F atom loss from gaseous GeFI to form GeI by B2GP-PLYP-D3(BJ)//ωB97X-D3(BJ) (remark: not checked against measurements) -> BDE at 0 K 5.25 eV